DFT results

hexagonal BN(0001)/Ga2AsP(100) [zincblende (110)] interface
functional: r²SCAN+rVV10
interfacial work of separation: 0.265 J m-2
minimum distance across the interface d_min: 3.35 angstrom
interface dipole: -0.229 eV

TiC(100)/VH2(111) interface
functional: r²SCAN+rVV10
interfacial work of separation: 1.75 J m-2
minimum distance across the interface d_min: 1.97 angstrom
work function of TiC minus that of VH2: 0.0422 eV

NaBr(100)/SnF3(100) interface
functional: r²SCAN+rVV10
interfacial work of separation: 0.348 J m-2
minimum distance across the interface d_min: 2.19 angstrom
interface dipole: -0.387 eV

P6/mmm YCu5(0001) on F-43m GaSb(111)B, fit 2
functional: r²SCAN+rVV10
remark: this method failed a lab check: work of separation
interfacial work of separation: 2.22 J m-2

Hf5Ge3(0001)/AlN(10-10) interface
functional: r²SCAN+rVV10
remark: this method failed a lab check: work of separation
interfacial work of separation: 2.52 J m-2

Zr3Si(100)/Zr3Ge(100) interface
functional: r²SCAN+rVV10
interfacial work of separation: 4.37 J m-2
minimum distance across the interface d_min: 2.75 angstrom
work function of Zr3Si minus that of Zr3Ge: 0.301 eV

cubic ZnS(110)/InSb(110) interface
functional: r²SCAN+rVV10
interfacial work of separation: 0.256 J m-2
minimum distance across the interface d_min: 2.78 angstrom
interface dipole: 0.660 eV

NaMgF3(010)/NaAlF4(010) interface
functional: r²SCAN+rVV10
interfacial work of separation: 0.613 J m-2
minimum distance across the interface d_min: 2.14 angstrom
interface dipole: 1.34 eV

Ca2Ga2O5(110)/RbLaO2(10-14) interface
functional: r²SCAN+rVV10
interfacial work of separation: 1.12 J m-2
minimum distance across the interface d_min: 1.81 angstrom
interface dipole: 1.61 eV

Fm-3m MgO(100) on Pm-3m PbTiO3(100)
functional: r²SCAN+rVV10
interfacial work of separation: 1.20 J m-2
minimum distance across the interface d_min: 1.98 angstrom
interface dipole: -0.956 eV

SnS2(0001)/InSe(0001) (P-6m2) interface, coincidence cell 2
functional: r²SCAN+rVV10
interfacial work of separation: 0.215 J m-2
minimum distance across the interface d_min: 3.48 angstrom
interface dipole: -0.0178 eV

Pt(110)/cubic La2O3(110) interface
functional: r²SCAN+rVV10
remark: this method failed a lab check: work of separation
interfacial work of separation: 1.99 J m-2